Calculations on a neutral Al vacancy in Ba2GaAl in R3m (28-atom cell, from the pure elements) with optB88-vdW (remark: doubtful: it includes the strain energy of another functional's geometry) yield a formation energy of 1.5 eV.

With PBEsol, we obtain for Hf incorporated on the Sc sublattice (Hf_Sc) (next to 3 In, 3 Sb and 2 Sc) in hexagonal Sc10In3Sb3 in P-62m, #189 (site fraction 1/20) a density of states within about 0.4 eV of the Fermi level of 0.860 states/eV per atom.

Calculations on the (10-11) surface of MnSn in P6/mmm (4.2 Å film) with r2SCAN yield a net magnetic moment of 1.9 μB per atom.

With r2SCAN+rVV10, we obtain for Pb substituting for Ga in Na5GaGe2 in P21/m (1 in 4) a calculated widest gap near the Fermi level of 0.282 eV and a calculated gap between filled and empty levels of 0.000 eV.

Calculations on a (110)-oriented film of TiIrO4 (~9 Å thick ({100} of the parent tetragonal lattice), outermost O replaced by S) with rev-vdW-DF2 yield a density of states within about 0.2 eV of the Fermi level of 0.491 states/eV per atom.

With PBEsol, we obtain for the (001) face of monoclinic RhAsP in P2_1/c, #14 (thickness t = 8.2 Å) a surface energy of 1.3 J/m².

Calculations on a 2D sheet of trigonal H2P2ZrO6 in P-3, #147 (N = 2 layers) with r2SCAN yield a mean electron effective mass of 1.01 electron masses.

With SOGGA, we obtain for Sb incorporated on the S sublattice (Sb_S) (next to 2 Sn and 1 Zr) in a sheet of ZrSnS2Te2 (site fraction 1/12) a substitution energy of 1.8 eV.

Calculations on the (100) face of orthorhombic BaSbO2Cl in Cmcm, #63 (thickness t = 11.6 Å) with HSE06 yield a calculated smallest direct gap of 2.829 eV.

With PBEsol, we obtain for trigonal Ru5Ir2Ni3 in P3m1, #156 a density of states within about 0.4 eV of the Fermi level of 1.157 states/eV per atom, a spin polarisation near the Fermi level of -17.93 % and a largest spin moment on one atom of 0.600 μB.

With r2SCAN, we obtain for a neutral missing vanadium atom (Va_V) (next to 14 V) in orthorhombic V3Al in Cmmm, #65 (36-atom supercell) a density of states within about 0.4 eV of the Fermi level of 1.106 states/eV per atom.

Calculations on a (110)-oriented film of Zr2AsN (parent-cubic {100} orientation, with a thickness of about 8 Å) with r2SCAN yield a work function of 3.4 eV.

Calculations on ZnCd2Hg2Se2Te3 in Cm with PBEsol yield an energy of mixing from Cd3Hg2Se2Te3 and Zn3Hg2Se2Te3 in the Cm structure of 2.385 meV/atom.

With r2SCAN+SOC, we obtain for Mg substituting for Si in ThSi2-type YSi2 in I41/amd (1 in 20) a density of states within about 0.4 eV of the Fermi level of 0.399 states/eV per atom.

With r2SCAN, we obtain for triclinic Ag2ZnAsSe3S in P1, #1 a volume of 25 Å³ per atom.

Calculations on the (110) face of tetragonal CaInAs in P4/nmm, #129 (thickness t = 11.7 Å) with r2SCAN yield a work function of 4.3 eV.